formula & functional & remark & activation energy for migration of the In–vacancy pair on Ru sites [eV] \\
\hline
In diffusion in bulk hcp Ru & DFT-r2SCAN & this method missed its lab check & 2.47 \\